{"compound": "Hf5Cr3Zn4N4", "space_group": "Cm, No. 8", "method": "GGA-PBEsol", "remark": "doubtful: the cell and its end members may not have kept one structure", "mixing enthalpy with respect to P63/mmc Cr2ZnN and P63/mmc Hf2ZnN [meV atom⁻¹]": 37.69}